Simulation summary

When Ca3SbAs (R-3, rhombohedral) is calculated with r2SCAN+rVV10, the calculated EP at the smallest direct gap is 2.67 eV and the calculated absorption onset relative to the band gap is 0.14 eV.
When Hg7Sb2OF14 (P1, triclinic) is calculated with r2SCAN meta-GGA, the calculated EP at the smallest direct gap is 1.43 eV.
When HfSnTe4 (Cmc2_1, orthorhombic) is calculated with r2SCAN+rVV10, the calculated EP at the smallest direct gap is 0.01 eV and the calculated absorption onset relative to the band gap is 0.49 eV.
When SiP2OF2 (P1) (gap: HSE06, wavelength: 589, thickness: 500) is calculated with r2SCAN+rVV10, the calculated EP at the smallest direct gap is 2.25 eV.